N on O's site in amorphous In-Zn oxide (In:Zn = 1:2) | DD-PBE0 (remark: a learned potential made the glass; not checked against measurements, and a related check on crystals missed; a single hole may be bound too weakly) | SD of the (+1/0) CTL over sites: 0.34 eV | SD of the (0/-1) CTL over sites: 0.32 eV | SD over sites of the (+1/0) CTL above the VBM: 0.35 eV | SD over sites of the (0/-1) CTL above the VBM: 0.35 eV
interstitial oxygen in amorphous indium gallium oxide (In:Ga = 1:2) | r2SCAN (remark: a learned potential made the glass; not checked against measurements, and a related check on crystals missed) | SD of the (0/-2) CTL over sites: 0.18 eV | SD over sites of the (0/-2) CTL above the VBM: 0.20 eV
single hydrogen atom at an oxygen vacancy site in amorphous In-Ga-Zn oxide, cation ratio In:Ga:Zn = 10:1:1 | HISS (remark: a learned potential made the glass; not checked against measurements; leaves out sites that trap nothing; some of its traps are shallow in r2SCAN, and may ionise in a larger cell) | SD of the (+1/-1) CTL over sites: 0.37 eV | site-to-site variation (standard deviation) of the +1/-1 level, after any energetically favourable hop at each charge: 0.33 eV
O_i in a-In-Ga-Zn-O (In:Ga:Zn = 5:1:6) | r2SCAN (remark: a learned potential made the glass; not checked against measurements, and a related check on crystals missed) | SD of the (0/-2) CTL over sites: 0.15 eV | SD over sites of the (0/-2) CTL above the VBM: 0.13 eV
O vacancy occupied by two H in amorphous In-Ga-Zn oxide with In:Ga:Zn = 2:1:1 | HSE06 (remark: a learned potential made the glass; not checked against measurements; the RPA puts such levels lower in energy) | SD of the (+2/0) CTL over sites: 0.20 eV | site-to-site variation (standard deviation) of the +2/0 level, after any energetically favourable hop at each charge: 0.26 eV
oxygen vacancy occupied by one hydrogen atom in low-density amorphous InGaZnO4 (ρ = 4.75 g/cm³) | HSE06 (relaxed in HSE06) (remark: a learned potential made the glass; not checked against measurements; the RPA puts such levels lower in energy; some of its traps are shallow in r2SCAN, and may ionise in a larger cell) | SD of the (+1/-1) CTL over sites: 0.26 eV | site-to-site variation (standard deviation) of the +1/-1 level, after any energetically favourable hop at each charge: 0.26 eV
H_i in a-In-Ga-Zn-O (In:Ga:Zn = 1:1:4) | HSE06 (remark: a learned potential made the glass; not checked against measurements; the RPA puts such levels lower in energy) | standard deviation σ of the site-resolved (+1/-1) charge-state transition levels (hydride centers only at charge -1): 0.16 eV
O_i in a-In-Ga-Zn-O (In:Ga:Zn = 4:2:3) | HISS (remark: a learned potential made the glass; not checked against measurements, and a related check on crystals missed) | SD of the (0/-2) CTL over sites: 0.34 eV | SD over sites of the (0/-2) CTL above the VBM: 0.32 eV
Cl on O's site in amorphous In-Zn oxide (In:Zn = 1:3) | r2SCAN (remark: a learned potential made the glass; not checked against measurements; some sites trap no further electrons; some of its traps are shallow in r2SCAN, and may ionise in a larger cell) | SD of the (+1/-1) CTL over sites: 0.41 eV
an O vacancy in amorphous In-Ga-Zn oxide (In:Ga:Zn = 2:3:1) | HISS (remark: a learned potential made the glass; not checked against measurements; some of its traps are shallow in r2SCAN, and may ionise in a larger cell) | SD of the (+2/0) CTL over sites: 0.43 eV | site-to-site variation (standard deviation) of the +2/0 level, after any energetically favourable hop at each charge: 0.36 eV | site-to-site standard deviation of the ε(+2/0) charge-transition level, both charge states at the same site: 0.42 eV
nitrogen incorporated in place of oxygen in an amorphous Ga-Zn-O network (Ga-to-Zn ratio of 1 to 5) | HSE06 (relaxed in HSE06) (remark: a learned potential made the glass; not checked against measurements, and a related check on crystals missed) | SD of the (+1/-1) CTL over sites: 0.34 eV | SD of the (+1/0) CTL over sites: 0.52 eV | SD of the (0/-1) CTL over sites: 0.31 eV | SD over sites of the (+1/-1) CTL above the VBM: 0.36 eV | SD over sites of the (+1/0) CTL above the VBM: 0.54 eV | SD over sites of the (0/-1) CTL above the VBM: 0.31 eV
fluorine incorporated in place of oxygen in an amorphous oxide of In, Ga and Zn in the atomic ratio 4:1:1 | DD-PBE0 (remark: a learned potential made the glass; not checked against measurements; some sites trap no further electrons; some of its traps are shallow in r2SCAN, and may ionise in a larger cell) | SD of the (+1/-1) CTL over sites: 0.37 eV
O vacancy occupied by two H in amorphous In-Ga-Zn oxide with In:Ga:Zn = 3:1:2 | HSE06 (relaxed in HSE06) (remark: a learned potential made the glass; not checked against measurements; the RPA puts such levels lower in energy) | SD of the (+2/0) CTL over sites: 0.20 eV | site-to-site variation (standard deviation) of the +2/0 level, after any energetically favourable hop at each charge: 0.22 eV
nitrogen incorporated in place of oxygen in an amorphous In-Ga-O network (In-to-Ga ratio of 1 to 1) | HISS (remark: a learned potential made the glass; not checked against measurements, and a related check on crystals missed; a single hole may be bound too weakly) | SD of the (+1/0) CTL over sites: 0.64 eV | SD of the (0/-1) CTL over sites: 0.38 eV | SD over sites of the (+1/0) CTL above the VBM: 0.67 eV | SD over sites of the (0/-1) CTL above the VBM: 0.37 eV
nitrogen incorporated in place of oxygen in an amorphous oxide of In, Ga and Zn in the atomic ratio 1:3:2 | r2SCAN (remark: a learned potential made the glass; not checked against measurements, and a related check on crystals missed) | SD of the (+1/-1) CTL over sites: 0.18 eV | SD over sites of the (+1/-1) CTL above the VBM: 0.15 eV
H_i in a-In-Ga-Zn-O (In:Ga:Zn = 1:2:1) | r2SCAN (remark: a learned potential made the glass; not checked against measurements; the RPA puts such levels lower in energy) | standard deviation σ of the site-resolved (+1/-1) charge-state transition levels (hydride centers only at charge -1): 0.24 eV
interstitial H in amorphous In-Ga oxide (In:Ga = 2:1) | r2SCAN (remark: a learned potential made the glass; not checked against measurements; the RPA puts such levels lower in energy; some of its traps are shallow in r2SCAN, and may ionise in a larger cell) | SD of the (+1/-1) CTL over sites: 0.22 eV | site-to-site variation (standard deviation) of the +1/-1 level, after any energetically favourable hop at each charge: 0.21 eV
fluorine incorporated in place of oxygen in an amorphous oxide of In, Ga and Zn in the atomic ratio 1:4:1 | DD-PBE0 (remark: a learned potential made the glass; not checked against measurements; some of its traps are shallow in r2SCAN, and may ionise in a larger cell) | SD of the (+1/-1) CTL over sites: 0.22 eV
O vacancy filled by one H in amorphous Ga2O3 | r2SCAN (remark: a learned potential made the glass; not checked against measurements; the RPA puts such levels lower in energy) | SD of the (+1/-1) CTL over sites: 0.29 eV | site-to-site variation (standard deviation) of the +1/-1 level, after any energetically favourable hop at each charge: 0.24 eV
interstitial H in amorphous In-Ga-Zn oxide (In:Ga:Zn = 3:1:1) | HISS (remark: a learned potential made the glass; not checked against measurements) | standard deviation σ of the site-resolved (+1/-1) charge-state transition levels (hydride centers only at charge -1): 0.20 eV
interstitial oxygen in amorphous indium gallium oxide (In:Ga = 3:1) | r2SCAN (remark: a learned potential made the glass; not checked against measurements, and a related check on crystals missed) | SD of the (0/-2) CTL over sites: 0.14 eV | SD over sites of the (0/-2) CTL above the VBM: 0.12 eV
fluorine incorporated in place of oxygen in an amorphous oxide of In, Ga and Zn in the atomic ratio 2:1:3 | HSE06 (relaxed in HSE06) (remark: a learned potential made the glass; not checked against measurements; some of its traps are shallow in r2SCAN, and may ionise in a larger cell) | SD of the (+1/-1) CTL over sites: 0.34 eV